First-principles data

compound & case & functional & remark & vertical level above valence band of GaAs (charge +3 to +2) [eV] & relaxation energy after the vertical transition (charge +3 to +2) [eV] & vertical level above valence band of GaAs (charge +2 to +3) [eV] & relaxation energy after the vertical transition (charge +2 to +3) [eV] & mass-weighted displacement ΔQ between the charge states (+3/+2) [amu^½ Å] \\
\hline
near-interfacial As vacancy in the Al$_{2}$O$_{3}$/GaAs(001) heterostructure (Ga-terminated substrate) & 7.6 Å into the GaAs from interface 1, the upper cation-terminated (001) face of GaAs against Al2O3, at a site bonded to 4 Ga & HSE06 hybrid DFT & one site in one model; a metastable level; this method missed its lab check & 0.43 & 0.40 & -0.51 & 0.54 & 5.4 \\